Ba3SrCa4Bi4S2 [Amm2]
functional: HSE06
ρ: 5.152 g/cm^3
average nearest-neighbor distance: 3.027 Å
lattice parameter along the a axis: 7.464 Å
unit-cell parameter b: 7.465 Å
unit-cell edge length c: 18.05 Å
avg. NN distance (Sr): 3.005 Å